Simulation summary

Formula; Space group; System; Theory; Result
WReO6; P4/mmm, tetragonal; sheared by +2.4% between the [001] and [100] axes; PBE; "mean NN distance 1.899 Å; smallest first-neighbour distance of oxygen 1.887 Å; distance from oxygen to the furthest atom in its first coordination sphere 1.929 Å"
ordered W0.5Mo0.5S2; -; nanosheet, biaxial in-plane strain ε = +2.25%; PBEsol; "mean NN distance 2.408 Å; geometric thickness (center to center of the outermost atoms) 3.079 Å; smallest first-neighbour distance of sulfur 2.405 Å; distance from sulfur to the furthest atom in its first coordination sphere 2.417 Å"
ScTaTi4; F-43m, cubic; constrained to the ScTaV4 lattice; PBE; "mean NN distance 2.698 Å; ⟨dNN⟩ (Ti site, 6-fold coordination) 2.563 Å"
vanadium(III) oxybromide; -; nanosheet, biaxial in-plane strain ε = -0.75%; r2SCAN; "mean NN distance 2.148 Å; geometric thickness (center to center of the outermost atoms) 5.546 Å; smallest first-neighbour distance of vanadium 1.962 Å; distance from vanadium to the furthest atom in its first coordination sphere 2.103 Å"